{"formula": "TaV2B4", "sg": "Immm, No. 71", "xc": "DFT-PBE", "E_form [eV per atom]": -0.80}
{"formula": "MgBe4TeSe4", "sg": "I-4, No. 82", "xc": "HSEsol", "E_form [eV per atom]": -0.92}
{"formula": "Li4CoN2", "sg": "Pmm2, No. 25", "xc": "DFT (r2SCAN)", "E_form [eV per atom]": -0.23}
{"formula": "LiBH4S4", "sg": "Pc", "xc": "DFT (r2SCAN)", "E_form [eV per atom]": -0.48}